Computed values

a slab model of the monoclinic HfO2 (001) surface (P21/c, free-standing, 6 cation layers) (1 HF adsorbed on each surface per 26 Å² cell) was studied in r²SCAN+rVV10 (remark: not checked against measurements), where its separation of cation layers 1 and 2 (layer 1 outermost, mean of the two faces) equals 2.614 angstrom, its separation of cation layers 2 and 3 (layer 1 outermost, mean of the two faces) equals 2.603 angstrom and its separation of cation layers 3 and 4 (layer 1 outermost, mean of the two faces) equals 2.605 angstrom.
Within r²SCAN+rVV10, a freestanding ZrO2 thin film with (111) surfaces and 5 cation layers derived from the cubic P-43m structure (after replacement of 2 O with 2 NH per 45 Å² on each of the two surfaces) (remark: not checked against measurements; the film left that phase as it relaxed, and what it became depends on the search) is found to have a separation of cation layers 1 and 2 (layer 1 outermost, mean of the two faces) of 2.928 angstrom and a separation of cation layers 2 and 3 (layer 1 outermost, mean of the two faces) of 2.964 angstrom.
Within r²SCAN+rVV10, a free-standing (011) film of 8 cation layers cut from polar orthorhombic (Pca21) Hf0.5Zr0.5O2 (polar axis c, Hf and Zr in alternate planes, with 1 HCl taken up on each face per 37 Å² cell) (remark: not checked against measurements; it may have no barrier to the lower form; only metastable) is found to have an interplanar spacing of cation planes 1 and 2, indexed from the surface the polarization points toward of 1.529 angstrom, an interplanar spacing of cation planes 2 and 3, indexed from the surface the polarization points toward of 1.938 angstrom, an interplanar spacing of cation planes 3 and 4, indexed from the surface the polarization points toward of 1.743 angstrom, an interplanar spacing of cation planes 4 and 5, indexed from the surface the polarization points toward of 1.886 angstrom, an interplanar spacing of cation planes 5 and 6, indexed from the surface the polarization points toward of 1.681 angstrom and an interplanar spacing of cation planes 6 and 7, indexed from the surface the polarization points toward of 1.937 angstrom.